At the mTASK level, AgCuAl₂Te₄ (I4̄2m, no. 121) shows a hole conductivity effective mass (directional harmonic mean) of 0.373 m₀.

According to PET-OMat-S (machine-learned potential), NiHfN₂ (I4₁/amd, no. 141) (remark: not the ground state) has a formation energy from the elements of -0.8 eV atom⁻¹.

According to DFT (LDA), h-gallium telluride has a near-Fermi-level density of states (DOS, window half-width ≈ 0.2 eV) of 0.018 states/eV per atom.

At the DFT-PBEsol level, Ba₂LuO₃F (P4/nmm, no. 129) (remark: without LO-TO splitting) shows a top zone-centre optical mode of 572 cm⁻¹.